DFT results

hydroxylated m-ZrO₂(1̄11) with 4.5 bridging OH/nm², reaction O-H* + MoCl5 → O-MoCl4* + HCl, 1.33 nm² slab cell, gas phase at 10 Pa by transition-state theory on rev-vdW-DF2//r²SCAN+rVV10 (remark: this method missed its lab check on sticking probabilities; a lower path may exist; with estimated vibrations) -> decadic logarithm of the reverse reaction rate constant, k in s⁻¹, at 250 °C 1.7, log10 of the reaction probability at 250 °C 0.0
α-GaN, Ru at an interstitial site (Ruᵢ), net spin moment: 1 μB for charge +1, 0 μB for charge 0, metastable defect configuration for charge 0 by HSE (remark: one charge is never the lowest (negative U); one charge would lose its carrier to a band; such energies were too low in their lab check) -> optical ionization energy (vertical) for electron detrapping from charge 0 1.22 eV, vertical PL energy, valence band hole captured by the defect at q = 0 1.99 eV
a-InGaZnO (In:Ga:Zn = 10:1:1), O atom (neighbours In at 2.14 Å (which has 6 O), Zn at 2.15 Å (5 O), In at 2.17 Å (6 O), In at 2.18 Å (4 O); 2.97 Å from the defect) at an O vacancy holding one H (charge 0; as H on metal; the missing O was bonded to 4 In; nearest metals In at 1.9 Å, In at 2.3 Å, Zn at 2.6 Å, In at 2.8 Å and In at 2.9 Å) by HSE06 on r²SCAN geometries (remark: not checked against measurements; a learned potential made the glass; it may ionize in a larger cell; this form is never the stable one in HSE06) -> contact hyperfine parameter for O-17 -45.1 MHz, smallest-magnitude principal component of the oxygen-17 hyperfine interaction -33.3 MHz, ¹⁷O hyperfine tensor eigenvalue of second-largest magnitude -33.5 MHz, largest-magnitude principal value of the ¹⁷O hyperfine tensor -68.6 MHz
diamond cubic Si (space group Fd3̄m), C–Pt complex (C_Si–Pt_Si), charge -1, spin 1/2, about Cs symmetry, nucleus: Si with 4 Si at 2.35 to 2.39 Å, 5.44 Å from the atom with the most spin by DD-PBE0 on HSE06 geometries -> site spin magnetisation (Voronoi-cell integration) 0.018 electrons